Simulation summary

a single Sb adatom on monolayer WS2
functional: PBEsol
remark: not checked against measurements; a closer site of lower spin may have been missed
adsorption energy relative to the free atom (negative = bound): -0.198 eV

regular Si atom (as a self-trapping site) near the interface of HfO2/nitrided SiO2 on Si(001), amorphous SiO2 at its second interface with HfO2 (interface 3), 2.9 Å into the SiO2, O coordination 4
functional: HSE06
remark: one site in one model
net spin moment, q = 0: 0.00 μB

luzonite-type AlGa3As4, interstitial W (W_i), ordered phase of the alloy
functional: DD-RSH-CAM
remark: a lower state may be missing; spin-orbit coupling matters here, and is left out; less sure for a partly filled d or f shell; a charge may not be stable; this method missed its lab check
ε(3+/2+) − E_v: 0.07 eV
E_c − ε(3+/2+): 1.83 eV

the reaction MoO2Cl2* → MoO2Cl* + Cl* on Mo(110) precovered with 14.3 Al per nm², 1.12 nm² cell
functional: harmonic transition-state theory on optB88-vdW//rev-vdW-DF2
remark: the same calculation in rev-vdW-DF2 missed its lab check on clean surfaces' barriers; it may split as it lands; may be too fast, as any rise to the separated fragments isn't counted
decadic logarithm of the forward rate coefficient in s⁻¹ at 200 °C: 10.5
decadic logarithm of the forward rate coefficient in s⁻¹ at 300 °C: 10.9
decadic logarithm of the forward rate coefficient in s⁻¹ at 400 °C: 11.2

clean Ta(110) surface, O atom (in CO; bonded to C, and to 3 Ta of the surface) of reacted CO2 (split into CO (on Ta) and O (on Ta)), 0.81 nm⁻² coverage
functional: PBEsol ΔSCF on r2SCAN+rVV10 geometries
remark: not checked against measurements; other products may be lower
O 1s binding energy shift relative to O bonded to C in gas-phase CO2 (work function of the adsorbate-free surface added): -4.01 eV

ZrSiO4 (space group I41/amd), P on Si's site next to interstitial H, charge 0, Cs symmetry, atom: the defect's P, with 1 H and 4 O as neighbours
functional: r2SCAN
Einstein frequency along the stiffest axis (all other atoms fixed): 682 cm-1
ν̃_E (intermediate-stiffness axis, all other atoms fixed): 640 cm-1
Einstein wavenumber along the softest principal axis (all other atoms fixed): 607 cm-1

N absorbed interstitially just under the Al-terminated Al3Ti(110) surface, N coverage of 1.4 atoms/nm², most favorable site at most 2.15 Å beneath the surface
functional: BEEF-vdW on rescaled rev-vdW-DF2 geometries
remark: the same calculation in rev-vdW-DF2 missed its lab check on pure metals
absorption energy of N relative to NH3(g) − 3/2 H2(g) (negative = exothermic): -0.22 eV
ΔE relative to on-surface N: 0.18 eV

reaction intermediate of Ta(CH3O)5 + Al(CH3)3 → Ta(CH3O)4(CH3) + Al(CH3O)(CH3)2 (ligand exchange, gas phase), singlet spin state, old bonds retained alongside the new
functional: PW6B95-D3(BJ)//ωB97X-D3(BJ)
remark: not checked against measurements
H_rel (298 K, separated reactants as zero): -127.4 kJ mol⁻¹